Computed values

[r2SCAN+D3(BJ)] HfSn3S8 [P-4m2], at 6 GPa: ΔV/V_0 = -8.845 %
[LDA] HfS2, 2D sheet: ionization potential = 6.41 eV
[GGA-PBE] ZrGe3O8 [Pm]: formation energy = -1.98 eV/atom
[LDA] Zn2InAlO5 [P6_3/mmc], +1% biaxial strain in the (0001) plane: total energy per atom referenced to zero strain = 1.769 meV/atom, mean biaxial stress (tension positive) = 2.858 GPa